Calculated properties

When Ir1 Rh1 Sn2 Sr1 (P4/nmm) is calculated with r²SCAN, the formation energy per atom is -0.59 eV per atom.
We ran r²SCAN on Ca3NpHf2N6 (C2/m) and found that its formation energy per atom is -1.70 eV per atom.
When Cu1 Mg4 Pd3 (R-3m) is calculated with r²SCAN, the formation energy per atom is -0.55 eV per atom.
We ran r²SCAN on C4 O1 Ti5 (C2/m) and found that its formation energy per atom is -1.40 eV per atom.
We ran r²SCAN on Ca3 In2 Pt2 (Pbcm) and found that its formation energy per atom is -0.87 eV per atom.
We ran r²SCAN on CoIrPt14 (Amm2) and found that its formation energy per atom is 0.02 eV per atom.
When Bi1 F6 O2 (P-1) is calculated with r²SCAN+rVV10, the formation energy per atom is -1.41 eV per atom.
When Fr2V3O8 (P4bm) is calculated with r²SCAN+U, the formation energy per atom is -2.44 eV per atom.